According to r²SCAN on r²SCAN+rVV10 geometries, one CO molecule in SiO2 glass (bottleneck aperture in one simulation box, ringed by 8 Si and 8 O atoms, centered 2.08 Å from the closest atom of the empty glass, 2.57 Å O-to-O closest contact) (remark: not checked against measurements; a learned potential made the glass) has a gas permeation barrier, taken as the maximum insertion energy along the easiest path through the glass with respect to the free gas of 1.08 eV and a migration energy Em (deepest site to the peak of the lowest-barrier path across the glass) of 1.22 eV.
According to r2SCAN, a Zn atom (bonded to 4 O at 1.88 to 2.22 Å) in amorphous InGaZnO4 (cooled at 3 K/ps) (defect-free, quenched sample 2) (remark: such values missed their lab check; a learned potential made the glass) has a ⁶⁷Zn quadrupole coupling constant (C_Q) of 32.6 MHz and an EFG asymmetry parameter η of 0.78.
According to RPBE//rev-vdW-DF2, the cyclo-C(CHCH)CHCHCHCH adsorption structure on Ru(10-11) (remark: the same calculation in rev-vdW-DF2 missed its lab check) has an energy of formation from CH4(g) and H2(g) of 7.69 eV.
According to PBE0-D3(BJ)//ωB97X-D3(BJ), RhI(g) + e⁻ → Rh(g) + I⁻(g) (remark: not checked against measurements; a ground state's spin is unsure; an atom's spin-orbit lowering may be too small) has a thermochemical threshold Eth(0 K) of -0.30 eV.